First-principles data

## intermetallic Au₂Sn [I4/mcm]
hybrid DFT (HSE06) results
remark: doubtful
N(E) within ~0.2 eV of EF: 0.267 states/eV per atom